First-principles data

compound, symmetry, case, functional, result
AlAsO₄, "I-4, #82", +3% (001) biaxial strain, DFT (r2SCAN), energy difference ΔE with respect to the unstrained lattice 2.330 meV/atom; ⟨σ_∥⟩ (tension positive) 1.010 GPa
CdLa3O, Pm-3m, +1% uniaxial strain along [110], DFT-PBEsol, energy difference ΔE with respect to the unstrained lattice 0.627 meV/atom; longitudinal stress in uniaxial tension (+) or compression (−) 0.844 GPa
Mg₄Zn₂S₄TeSe, "Cm, #8", under +3% shear between [001] and [010], DFT (r2SCAN), energy difference ΔE with respect to the unstrained lattice 1.213 meV/atom; shear stress τ 0.547 GPa
α-cristobalite SiO₂, -, uniaxially strained by +3% along [001], DFT (r2SCAN), energy difference ΔE with respect to the unstrained lattice 1.766 meV/atom; longitudinal stress in uniaxial tension (+) or compression (−) 1.299 GPa
Pb₆CdSe₇ (lead cadmium selenide), "I4/mmm, #139", -0.5% (110) biaxial strain, MACE-MPA-0 (machine-learned potential), energy difference ΔE with respect to the unstrained lattice 0.495 meV/atom; ⟨σ_∥⟩ (tension positive) -0.545 GPa
scheelite-type BaMoO₄, "I4₁/a, #88", -0.75% (001) biaxial strain, vdW-DF3-opt1, energy difference ΔE with respect to the unstrained lattice 0.715 meV/atom; ⟨σ_∥⟩ (tension positive) -0.848 GPa
HfRuIrAl intermetallic, "F-43m, #216", "ε = +2% along [111], all other strain components zero", DFT (LDA), energy difference ΔE with respect to the unstrained lattice 6.915 meV/atom; longitudinal stress in uniaxial tension (+) or compression (−) 7.520 GPa
ZrTiPt₂Si₂ (zirconium titanium platinum silicide), "P-4m2, #115", "(001)-plane biaxial strain: -4.5%, cell clamped out of plane", PET-OMAD-S (machine-learned potential), energy difference ΔE with respect to the unstrained lattice 92.90 meV/atom; ⟨σ_∥⟩ (tension positive) -20.84 GPa
In₂Al₂P₃As, "R3m, #160", uniaxially strained by +2% along [0001], mBEEF, energy difference ΔE with respect to the unstrained lattice 3.834 meV/atom; longitudinal stress in uniaxial tension (+) or compression (−) 2.631 GPa
GeSi₃, "R-3, #148", "ε = +1% along [0001], all other strain components zero", Tersoff (force field), energy difference ΔE with respect to the unstrained lattice 0.872 meV/atom; longitudinal stress in uniaxial tension (+) or compression (−) 1.466 GPa
HfZrNiS₄ (hafnium zirconium nickel sulfide), "Cm, #8", -1% (001) biaxial strain, DFT-PBEsol, energy difference ΔE with respect to the unstrained lattice 2.140 meV/atom; ⟨σ_∥⟩ (tension positive) -1.878 GPa
ilmenite-type CaSnO₃, -, uniaxially strained by -2% along [11-20], DFT (r2SCAN), energy difference ΔE with respect to the unstrained lattice 2.811 meV/atom; longitudinal stress in uniaxial tension (+) or compression (−) -3.287 GPa